| Compound | Symmetry | Case | Functional | Result |
|---|---|---|---|---|
| SrZn2Sb2 | P-3m1 | at 2 GPa | PBEsol | average DOS within approximately ±0.2 eV of the Fermi level 0.041 states/eV per atom |
| scandium indium nitride (ScInN2) | R-3m | - | rev-vdW-DF2 | theoretical E_g (direct) 2.772 eV |
| GaAlP2 | R3m | at 1.5 GPa | r2SCAN | V/N 20 Å³/atom |
| indium gallium nitride (InGa4N5) | I-4m2 | - | PBEsol | V/N 12 Å³/atom |